GeSi [P6₃mc]
functional: DFT-PBEsol
lattice constant a: 3.922 Å
lattice parameter c: 12.86 Å

(100) Mo₂W surface [Fmmm], 6.3 Å thick layer
functional: DFT-r2SCAN
remark: doubtful: it includes the strain energy of another functional's geometry
surface formation energy: 3.73 J/m2

CoGeIrSi [P2₁], neutral Ir-on-Co antisite defect (Ir_Co), 32-atom supercell, elemental reference states
functional: DFT-PBEsol
E_f: 0.25 eV

C₂SiZr [P3m1], P-for-C substitution (P_C) (site 6 of 6), 1 of 18 replaced
functional: DFT-PBE
remark: doubtful: the moment doesn't fit the electron count, so bands are partly filled on this k-mesh
total magnetic moment per cell: 0.780 Bohr magnetons
largest on-site spin moment: 0.177 Bohr magnetons

zeta-Nb₂O₅, neutral O vacancy defect (Vac_O) (next to 3 Nb), supercell size: 28 atoms
functional: HSE06@PBE
computed maximum gap around the Fermi energy: 3.299 eV
computed gap between the highest occupied and lowest unoccupied levels: 0.814 eV
measured: Nb2O5 (phase not stated): band gap = 3.4 eV (n-type)

(010) Ge₂Sb₂Se₅ surface [Cm], 11.2 Å thick layer
functional: DFT (LDA)
mean nearest-neighbour distance: 2.581 Å
film thickness measured between the outermost atomic centers: 8.694 Å
shortest nearest-neighbor distance: 2.517 Å

AlLiSe₂ [R-3m], neutral Se vacancy defect (Vac_Se), 28-atom supercell, elemental reference states
functional: PBE+D2
remark: doubtful: it includes the strain energy of another functional's geometry
E_f: 3.60 eV

Al₂CdHfO₆ [P-3m1]
functional: MACE-MPA-0 (machine-learned potential)
lowest optical-branch frequency at the BZ center (negative for an imaginary mode): 76.62 cm^-1

HfZrS3Te [Cm], sheet, 2 layers
functional: r2SCAN+D3(BJ)
mean nearest-neighbour distance: 2.600 Å
z_max − z_min of the atomic positions: 9.622 Å
average interlayer spacing: 6.303 Å

Ag2CuSn [P21/m], (010) surface, 4.5 Å film
functional: DFT (LDA)
remark: doubtful: it includes the strain energy of another functional's geometry
surface formation energy: 1.18 J/m2

AlN₂Sc [C2/m], neutral Al vacancy defect (Vac_Al), biaxial ε∥ = +1% in (11-20) ({110} in cubic indices), 36 atoms/cell
functional: DFT (LDA)
computed maximum gap around the Fermi energy: 1.019 eV
computed gap between the highest occupied and lowest unoccupied levels: 0.000 eV

(11-20) CdSeTeZn surface [P3m1], 6.4 Å thick layer
functional: DFT-PBEsol
surface formation energy: 0.21 J/m2

BaBr₆Th [Pmma], neutral interstitial Ba (Baᵢ), supercell size: 32 atoms
functional: rVV10
maximum host-atom displacement: 0.568 Å

(11-20) SeTeZn₂ surface [P3m1], 6.3 Å thick layer
functional: DFT-PBE
VBM depth below vacuum: 5.65 eV

Ge₃N₂P₆Sn₃ [P-6]
functional: DFT-PBE
harmonic mean of the directional hole effective masses: 0.251 m0

(11-20) BGaInP₃ surface [P3m1], 7.5 Å thick layer
functional: DFT-r2SCAN
VBM depth below vacuum: 5.30 eV

ZrTiSi2 [Pmn21], (100) surface, 7.5 Å film
functional: RPBE
vacuum work function: 3.60 eV

Na3LiH4 [Pm-3m]
functional: DFT-PBE
incompressibility: 25 GPa

B2 ScAg [Pm-3m], (110) surface, 14.4 Å film
functional: PET-OMat-S (machine-learned potential)
surface formation energy: 1.02 J/m2

C₂SbV [R3m], 2D sheet, 1L nanosheet
functional: DFT-HSE06
remark: doubtful: the step to a band edge, which was taken from another method's bands, may not hold here
computed min. direct gap: 1.978 eV

orthorhombic PtSi, neutral Pt vacancy defect (Vac_Pt), 32-site supercell, μ_Si at the Si-rich limit
functional: DFT-PBEsol
E_f: 0.38 eV

(110) InN₃Sc₂ surface [I4/mmm], 6.7 Å thick layer
functional: DFT-r2SCAN
E_vac − E_CBM: 2.38 eV

AgCl₆CsKSb [F-43m]
functional: PET-OMAD-S (machine-learned potential)
remark: doubtful: the cell and its end members may not have kept one structure
mixing energy relative to Cs₂AgSbCl₆ and K₂AgSbCl₆ in the Fm-3m structure: 0.587 meV atom⁻¹

(10-10) CuSe surface [P6₃/mmc], 13.4 Å thick layer
functional: DFT (LDA)
density of electronic states g(E) within roughly 0.2 eV on either side of the Fermi level: 0.687 states/eV per atom